Tl2WO2F4 (space group C2)
functional: r²SCAN+rVV10
crystallographic density Dx: 8.02 g cm⁻³
decomposition energy ΔEd (compound minus competing phases): -58 meV atom⁻¹
crystal binding energy relative to isolated atoms: 4.86 eV per atom

GdPt2 (space group I41/amd)
functional: r²SCAN
crystallographic density Dx: 14.15 g cm⁻³
crystal binding energy relative to isolated atoms: 6.13 eV per atom
N(EF): 0.37 per eV per atom